{"compound": "tetragonal Al4Au4ZrBa", "space_group": "P4mm, No. 99", "system": "at a pressure of 8 GPa", "method": "PBE", "density of states within about 0.2 eV of the Fermi level [states/eV per atom]": 0.499}
{"compound": "CdSe", "space_group": "Fm-3m", "system": "+3.6% uniaxial strain along [111], other dimensions held", "method": "SCAN", "remark": "doubtful", "density of states within about 0.2 eV of the Fermi level [states/eV per atom]": 0.091}
{"compound": "rhombohedral Ga2TiScO6", "space_group": "R3, No. 146", "system": "in the unit cell of ScAlGa2O6", "method": "PBE", "density of states within about 0.2 eV of the Fermi level [states/eV per atom]": 0.455, "spin polarisation near the Fermi level [%]": 99.85, "largest spin moment on one atom [μB]": 0.825}
{"compound": "rhombohedral SnSeTe", "space_group": "R3m, No. 160", "method": "PBE+D3(BJ)", "density of states within about 0.2 eV of the Fermi level [states/eV per atom]": 0.599, "mean Fermi velocity [10⁵ m/s]": 6.660}
{"compound": "Ni4GeSi3", "space_group": "R3", "system": "+1.2% biaxial strain in the (0001) plane", "method": "r2SCAN", "density of states within about 0.2 eV of the Fermi level [states/eV per atom]": 0.326, "energy relative to the unstrained cell [meV/atom]": 2.651, "mean in-plane stress, positive in tension [GPa]": 2.996}
{"compound": "tetragonal Fe2BaAs2", "method": "PBE", "remark": "doubtful", "density of states within about 0.2 eV of the Fermi level [states/eV per atom]": 0.680}
{"compound": "C15 NaPt2", "space_group": "Fd-3m", "system": "at 2.5 GPa", "method": "r2SCAN", "density of states within about 0.2 eV of the Fermi level [states/eV per atom]": 0.355}
{"compound": "rhombohedral MoS2", "space_group": "R-3m, No. 166", "method": "PBE+D3(BJ)", "density of states within about 0.2 eV of the Fermi level [states/eV per atom]": 0.327, "energy relative to the R3m structure [meV/atom]": 259.3}